Calculated properties

compound & symmetry & functional & remark & result \\
\hline
TiAlMo12 & P2/m & r2SCAN meta-GGA & - & minimum distance from Mo to its nearest neighbors 2.647 angstrom; maximum distance from Mo to its first-shell neighbors 3.172 angstrom \\
wolframite-type MnMoO$_{4}$ & - & r2SCAN meta-GGA & doubtful & minimum distance from Mo to its nearest neighbors 1.794 angstrom \\